Simulation summary

When one CO molecule in amorphous SiBCN with 8 at.% H (Si28B24N54C8H10 model) (deepest energy well in a single cell, centered 3.14 Å from the closest atom of the undisturbed matrix, with a closest contact of 2.79 Å between O and H) is calculated with rev-vdW-DF2 on r2SCAN+rVV10 geometries (remark: not checked against measurements; the glass is a bond-switching model; for the intact gas, which may also react with the glass), the solution energy (from the free gas, negative if bound) is -0.40 eV.
When an K atom dissolved interstitially in amorphous LaAlO3 (q = +1, midgap Fermi level, mean over the most stable site in each supercell) is calculated with HSE06 on r2SCAN geometries (remark: not checked against measurements; a learned potential made the glass), the solution energy (against a free K atom) is -1.55 eV.
We ran r2SCAN on Ru on C's site in MoC in P-6m2 (remark: not checked against measurements; may not be converged with the cell's size) and found that its solution energy (against bulk Ru and diamond) is 6.92 eV.
We ran r2SCAN+rVV10 on r2SCAN geometries on the Al interstitial defect in hydrogenated a-C with 36 at.% H (charge state 0, averaged over the lowest-energy site in each cell) (remark: not checked against measurements; the glass is a bond-switching model; the glass settled further in some cells; an electronic state is unsure) and found that its solution energy (against bulk Al) is 1.26 eV and its solution energy (against a free Al atom) is -2.48 eV.
When an Ru atom dissolved interstitially in amorphous Ta36Si14N50 (seeded in the largest open-volume sites and relaxed, site-averaged) is calculated with RPBE on r2SCAN geometries (remark: not checked against measurements; a learned potential made the glass; the glass settled further at some sites), the solution energy (against bulk Ru) is 0.58 eV.
We ran RPBE on r2SCAN geometries on a Cu_{N} center in VN in P-6m2, No. 187 (chemical potentials bounded by the elemental phases or spontaneous vacancy formation, competing compounds not considered) (remark: not checked against measurements) and found that its solution energy (V-rich, Cu from bulk Cu) is 5.94 eV and its solution energy (N-rich, Cu from bulk Cu) is 7.88 eV.
We ran r2SCAN+rVV10 on one H2O molecule in Si36O75H6 model of amorphous SiO2 with a 1:6 OH-to-Si ratio (deepest energy well in a single cell, centered 1.99 Å from the closest atom of the undisturbed matrix, with a closest contact of 1.74 Å between O and H) (remark: not checked against measurements; the glass is a bond-switching model) and found that its solution energy (from the free gas, negative if bound) is -0.79 eV and its zero-point correction to the solution energy is 0.12 eV.
When a Mn_{Ti} center in TiN in Fm-3m, No. 225 is calculated with r2SCAN (remark: not checked against measurements), the solution energy (against bulk Mn and bulk Ti) is 2.85 eV.
We ran PBE0-D3(BJ) on r2SCAN+rVV10 geometries on one H2 molecule in SiO2 (amorphous) (deepest energy well in a single cell, centered 3.04 Å from the closest atom of the undisturbed matrix, with a closest contact of 2.75 Å between H and O) (remark: not checked against measurements; a learned potential made the glass) and found that its solution energy (from the free gas, negative if bound) is -0.16 eV.
When an Nb atom dissolved interstitially in amorphous TaN (seeded in the largest open-volume sites and relaxed, site-averaged) is calculated with r2SCAN (remark: not checked against measurements; a learned potential made the glass), the solution energy (against bulk Nb) is 0.25 eV.
When an Na atom dissolved interstitially in amorphous Zr2Al2O7 (q = +1, midgap Fermi level, mean over the most stable site in each supercell) is calculated with HSE06 on r2SCAN geometries (remark: not checked against measurements; a learned potential made the glass), the solution energy (against a free Na atom) is -2.47 eV.
When a C_{i} center in ZrN in Fm-3m, No. 225 (most stable site, C takes a site of N and pushes that atom out, C next to 1 N, host N displaced off the lattice sites, C taken from diamond) is calculated with r2SCAN+rVV10 on rescaled r2SCAN geometries (remark: not checked against measurements), the solution energy (without zero-point energy) is 4.05 eV.
We ran DD-PBE0 on r2SCAN geometries on an extra Ge atom in organosilicate glass (SiCOH) with two methyl groups to three Si (charge 0, mean over cells' lowest sites) (remark: not checked against measurements; the glass is a bond-switching model) and found that its solution energy (against a free Ge atom) is -1.76 eV.
We ran r2SCAN on an Zn atom dissolved interstitially in amorphous TiN (seeded in the largest open-volume sites and relaxed, site-averaged) (remark: not checked against measurements; a learned potential made the glass) and found that its solution energy (against bulk Zn) is 1.37 eV.
We ran PBEsol on rescaled r2SCAN geometries on the V_Si–O complex in TiSi in Pnma, No. 62 (oxygen absorbed from gaseous O2 at a site bordered by 5 Ti, counting the cost of creating the vacancy by moving one Si to its elemental phase) (remark: not checked against measurements) and found that its solution energy (without zero-point energy) is -1.51 eV and its solution energy (with zero-point energy from r2SCAN) is -1.49 eV.
When an extra La atom in phosphosilicate glass with one P to eight Si (charge +3, Fermi level at mid-gap, mean over cells' lowest sites) is calculated with r2SCAN+rVV10 on r2SCAN geometries (remark: not checked against measurements; the glass is a bond-switching model), the solution energy (against bulk La) is -1.59 eV and the solution energy (against a free La atom) is -5.80 eV.
When an extra Cu atom in amorphous HfSiO4 (charge -1, Fermi level at mid-gap, mean over cells' lowest sites) is calculated with DD-PBE0 on r2SCAN geometries (remark: not checked against measurements; a learned potential made the glass), the solution energy (against a free Cu atom) is 0.51 eV.
When an Cu atom dissolved interstitially in amorphous Ge2As3Se5 (q = +1, midgap Fermi level, mean over the most stable site in each supercell) is calculated with r2SCAN+rVV10 on r2SCAN geometries (remark: not checked against measurements; a learned potential made the glass; the guest binds to a flaw of the glass in some cells), the solution energy (against bulk Cu) is 0.09 eV and the solution energy (against a free Cu atom) is -4.04 eV.
When an Sc atom dissolved interstitially in amorphous Si3N4 (q = +3, midgap Fermi level, mean over the most stable site in each supercell) is calculated with DD-PBE0 on r2SCAN geometries (remark: not checked against measurements; a learned potential made the glass; the guest binds to a flaw of the glass in some cells; the glass settled further in some cells), the solution energy (against a free Sc atom) is -4.52 eV.
We ran HSE06 on r2SCAN geometries on an interstitial Cu in PSG, P/Si = 0.125 (q = +2, midgap Fermi level, mean over the most stable site in each supercell) (remark: not checked against measurements; the glass is a bond-switching model) and found that its solution energy (against a free Cu atom) is 0.19 eV.
When an extra Ru atom in fluorosilicate glass (SiOF) with 7% F (q = +2, midgap Fermi level, mean over the most stable site in each supercell) is calculated with r2SCAN (remark: not checked against measurements; the glass is a bond-switching model), the solution energy (against bulk Ru) is 6.61 eV and the solution energy (against a free Ru atom) is 0.34 eV.
When Al on Ta's site in Ta4N5 in I4/m is calculated with r2SCAN (remark: not checked against measurements), the solution energy (against bulk Al and bulk Ta) is 0.25 eV.
When a Cu_{Ru} center in Ru in P63/mmc, No. 194 is calculated with PBEsol on r2SCAN geometries (remark: not checked against measurements), the solution energy (against bulk Cu) is 0.98 eV.
We ran PBEsol on r2SCAN geometries on an Li atom dissolved interstitially in amorphous La2O3 (q = +1, midgap Fermi level, mean over the most stable site in each supercell) (remark: not checked against measurements; a learned potential made the glass; the glass settled further in some cells) and found that its solution energy (against bulk Li) is -1.81 eV and its solution energy (against a free Li atom) is -3.49 eV.